| Crystal | Symmetry | System | Functional | Remark | Result |
|---|---|---|---|---|---|
| LaLu₃N₂Se₂F₂ | Cm | - | DFT (r2SCAN) | - | shortest distance from N to its first shell of neighbours 2.166 Å; longest distance from N to its first shell of neighbours 2.352 Å |
| Sr2Zn4AlInSi2 | C2 | - | hybrid DFT (HSE06) | - | theoretical band gap 0.00 eV |
| Cd₂Zn₂S₃Se | R3m | - | r2SCAN+D4 | - | hole mass (harmonic mean over directions) 0.372 m_e |
| PdNiSi₂ | P4/mmm | - | DFT (r2SCAN) | - | volume 12.4 Å³/atom |
| ZrFeRhGa | F-43m | +1.5% biaxial strain in the (001) plane, other dimensions held | DFT (r2SCAN) | - | lowest optical phonon at the zone centre (negative if imaginary) 175.7 cm⁻¹ |
| W3TaN4 | Pm | - | AM05 | - | density of states within about 0.2 eV of the Fermi level 0.562 states/eV per atom |
| InSbS3 | C2/m | - | sX-LDA | - | theoretical smallest direct gap 1.531 eV |
| Ta₃NbNi₂ | Fmm2 | - | DFT (r2SCAN) | - | lattice constant a 4.846 Å; lattice constant b 8.796 Å; lattice constant c 8.720 Å; density 13.46 g/cm³; mean distance to the nearest neighbour 2.559 Å |
| Ti₂Zr₄B₃C | C2 | - | PET-OMAD-S (machine-learned potential) | - | shear modulus (Hill average) 64.40 GPa; Young's modulus (Hill average) 164.6 GPa; Poisson's ratio (Hill average) 0.278; longitudinal speed of sound in a polycrystal 6.144 km/s; transverse speed of sound in a polycrystal 3.408 km/s; elastic Debye temperature 457.0 K |
| Rb2CrH5 | P4/mmm | - | PET-OMat-S (machine-learned potential) | not the ground state | bulk modulus 19 GPa |
| Cs2ScAlTe4 | C2 | - | GAM | doubtful: it includes the strain energy of another functional's geometry | energy of mixing from CsAlTe2 and CsScTe2 in the C2/c structure -17.79 meV/atom |
| LaPdSiN | P4/nmm | - | DFT-PBEsol | - | density of states within about 0.2 eV of the Fermi level 0.385 states/eV per atom; shear modulus (Hill average) 62.75 GPa; Young's modulus (Hill average) 164.5 GPa; elastic constant C11 183.7 GPa; elastic constant C12 113.1 GPa; elastic constant C13 110.4 GPa |
| TiTaGe₂ | Pmmm | - | PET-OMAD-S (machine-learned potential) | - | lowest optical phonon at the zone centre (negative if imaginary) 100.5 cm⁻¹ |
| RbCs2As | Fm-3m | - | r2SCANh | - | theoretical smallest direct gap 1.800 eV |
| ZrSn₂CuN | P4/mmm | - | mBEEF | - | energy of formation 0.10 eV/atom |
| Zr₂CO | P4/mmm | - | hybrid DFT (HSE06) | - | elastic constant C13 89.38 GPa; elastic constant C33 559.2 GPa; elastic constant C44 118.1 GPa; Poisson's ratio (Hill average) 0.242; longitudinal speed of sound in a polycrystal 7.858 km/s; transverse speed of sound in a polycrystal 4.584 km/s |